First-principles data

| crystal | symmetry | theory | hole mass (harmonic mean over directions) [m_e] | highest zone-centre vibration of the computed cell [cm⁻¹] | energy of mixing from BeHg3Te4 and BeHg3S4 in the P-43m structure [meV/atom] |
|---|---|---|---|---|---|
| BeHg3Te3S | R3m | DFT-r2SCAN | 0.167 | 526.5 | 20.95 |